Calculated properties

Within DFT (LDA), TlGaSeTe [R3m] is found to have a density of states within about 0.2 eV of the Fermi level of 0.127 states/eV per atom.

A (001) film of Cd (about 11 Å thick, with Mn for the outermost Cd) was studied in optB86b-vdW, where its density of states within about 0.2 eV of the Fermi level equals 0.821 states/eV per atom, its spin polarisation near the Fermi level equals -66.00 % and its largest spin moment on one atom equals 3.883 μB.

Within AM05, the (001) surface of ZrTa2C3 [Immm] (4.8 Å film) is found to have a density of states within about 0.2 eV of the Fermi level of 0.601 states/eV per atom.

The (100) facet of TaWGe₄ (tantalum tungsten germanide) [Cmmm] (t_film = 7.1 Å) was studied in DFT (PBEsol), where its density of states within about 0.2 eV of the Fermi level equals 0.746 states/eV per atom.

Within DFT (PBE), the (110) surface of RuNiAl2 [P4/mmm] (8.4 Å film) is found to have a density of states within about 0.2 eV of the Fermi level of 0.545 states/eV per atom.

A (001) film of IrCo (about 9 Å thick ({311} on the underlying cubic axes), with Pt for the outermost Ir) was studied in DFT (PBEsol) (remark: doubtful), where its density of states within about 0.2 eV of the Fermi level equals 1.503 states/eV per atom.

intermetallic RhCuAl₄ (100) [I422] (t_film = 9.0 Å) was studied in DFT (PBEsol) (remark: doubtful), where its density of states within about 0.2 eV of the Fermi level equals 0.405 states/eV per atom.

Within DFT (LDA), the (110) surface of MnFeCo2 [P4mm] (3.4 Å film) is found to have a density of states within about 0.2 eV of the Fermi level of 1.456 states/eV per atom, a spin polarisation near the Fermi level of -50.24 % and a largest spin moment on one atom of 3.480 μB.